Formula	Space group	Case	Method	Remark	Potential energy over the perfect crystal's (at the trajectory's highest frame) [eV]
IGZO	-	PKA on the O sublattice, layered, Ga/Zn ordering, b < a < c, PKA with 2 Ga and 2 Zn nearest neighbours, 182 atoms at 0 K, fired in the [1 -0.3 -0.75] direction, 42° from the closest bond, track passing 0.3 Å from the O atom 2.6 Å ahead, one simulation of a 24.8 eV kick	PBEsol on r²SCAN geometries	not checked against measurements; may be off, as a trajectory didn't conserve energy well; may depend on the k-points and the cell's size	14.64
aluminum arsenide	F4̄3m	PKA on the As sublattice, one 46.9 eV recoil event along [-0.08 -1 -0.75] in a 144-atom cell at 0 K, 4-fold coordinated by Al, launched 33° from the vector to a bonded neighbour, initial line of flight passing 0.6 Å from the As atom 4.0 Å ahead	r2SCAN	not checked against measurements	33.66